Computed values

[r2SCAN+rVV10] Be2(BO3)(OH)·H2O in P1: mean Bader basin volume (Be) = 1.3 Å³, mean Bader basin volume (H) = 1.7 Å³, mean Bader basin volume (B) = 1.7 Å³, mean Bader basin volume (O) = 15.6 Å³
[r2SCAN+U shifted to the HSE06 gap] Mg9V10O24 in P-1: computed onset above band gap = 0.73 eV, onset of direct absorption at 10 per μm = 3.23 eV, direct absorption at 589 nm = 0.00 per μm, efficiency of an ideal solar cell 0.5 μm thick by direct absorption = 4.3 %
[r2SCAN+rVV10] F8 Sn2 Zr1 in C2/m (remark: elastically unstable): density = 4.34 g/cm³
[r2SCAN] Ge2 Na1 O6 Y1 in C2/c: formation energy = -2.43 eV/atom
[r2SCAN] ZrTiCu2Ge4 in P4mm: interband ε2 (3 eV) = 18, interband ε2 (5 eV) = 11
[r2SCAN] Co1 S4 Y6 in Cmcm: log moment slope with log volume = 1.14, hydrostatic bulk modulus = 81.5 GPa
[r2SCAN] B1 Sn1 Zr3 in Cmcm, 119Sn Mössbauer resonance: isomer shift against CaSnO3 or SnO2 (Sn) = 1.78 mm/s, quadrupole splitting (Sn) = -1.43 mm/s, field gradient Vzz (Sn) = 16.2 ×10²¹ V/m², field gradient's asymmetry (Sn) = 0.62
[r2SCAN] Ga2 Ge2 La3 in C2/m: mean Bader charge (La) = 1.38 e, mean Bader charge (Ga) = -0.64 e, mean Bader charge (Ge) = -1.42 e